First-principles data

rutile TiO2 with 2 Ti replaced by Al and 1 oxygen vacancy in a supercell of 8 formula units, lowest arrangement found, stress-free; HSE06 on r2SCAN+rVV10 geometries (remark: not checked against measurements; a lower form of the rutile cell exists); energy relative to 0.75 rutile TiO2 + 0.125 corundum Al2O3: 205.4 meV per formula unit